[PET-OMAD-S (machine-learned potential)] RbMgH2F (#123), +1.5% strain applied along the [110] axis: strain energy per atom = 0.751 meV per atom, uniaxial stress (tension positive) = 1.158 GPa
[r2SCAN] NiPdAg2O4 (#10), +1% (001) biaxial strain: strain energy per atom = 1.449 meV per atom, ⟨σ∥⟩ (tension positive) = 1.828 GPa
[LDA] tetragonal SrC2 (I4/mmm), -0.5% biaxial strain in the (100) plane: strain energy per atom = 0.583 meV per atom, ⟨σ∥⟩ (tension positive) = -0.802 GPa
[rigid-ion Morse (force field)] Ni2SiO4 (Fd-3m), +1.6% biaxial strain in the (110) plane, other dimensions held: strain energy per atom = 6.852 meV per atom, ⟨σ∥⟩ (tension positive) = 6.956 GPa
[LDA] YRhTe (#216), ε_biax = -2.4% in the (111) plane, all other strains zero: strain energy per atom = 23.61 meV per atom, ⟨σ∥⟩ (tension positive) = -7.338 GPa
[PBEsol] Hg6ZnS2Se5 (#160), +1.12% shear, axes [0001] and [1-100]: strain energy per atom = 0.144 meV per atom, shear component of the stress tensor = 0.154 GPa
[GFN1-xTB (tight binding)] Ga4AlP4As (#44), +1.6% (010) biaxial strain: strain energy per atom = 4.805 meV per atom, ⟨σ∥⟩ (tension positive) = 2.104 GPa
[LDA] B19 TiAu martensite, -2% (100) biaxial strain (remark: doubtful): strain energy per atom = 13.30 meV per atom, ⟨σ∥⟩ (tension positive) = -6.682 GPa
[PET-OMat-S+D3(BJ) (machine-learned potential)] lead hafnate (PbHfO3) (#160), -1.5% (0001) biaxial strain: strain energy per atom = 5.791 meV per atom, ⟨σ∥⟩ (tension positive) = -4.352 GPa
[MS-B86bl] tellurium trioxide (TeO3) (#167), -1.5% (11-20) biaxial strain: strain energy per atom = 5.744 meV per atom, ⟨σ∥⟩ (tension positive) = -4.672 GPa
[r²SCAN+D3(BJ)-ATM] CdZn3O4 (#160), ε_biax = -2.4% in the (11-20) plane, all other strains zero: strain energy per atom = 14.76 meV per atom, ⟨σ∥⟩ (tension positive) = -7.986 GPa
[PBEsol+D3(BJ)] zinc-blende magnesium selenide (#216), +2.25% (111) biaxial strain: strain energy per atom = 6.231 meV per atom, ⟨σ∥⟩ (tension positive) = 1.815 GPa
[PBEsol] HgSc2Se2Te2 (C2), +3% biaxial strain in the (001) plane: strain energy per atom = 6.790 meV per atom, ⟨σ∥⟩ (tension positive) = 1.155 GPa
[MACE-MPA-0 (machine-learned potential)] SnSi7 (#146), +1.5% (0001) biaxial strain: strain energy per atom = 3.541 meV per atom, ⟨σ∥⟩ (tension positive) = 1.860 GPa
[PET-MAD-S 1.6 (machine-learned potential)] Ba2N2Br (C2/c), -0.8% uniaxial strain along [100]: strain energy per atom = 0.201 meV per atom, uniaxial stress (tension positive) = -0.319 GPa
[revTPSS] Li4RaSb2 (#166), -0.5% (0001) biaxial strain: strain energy per atom = 0.306 meV per atom, ⟨σ∥⟩ (tension positive) = -0.380 GPa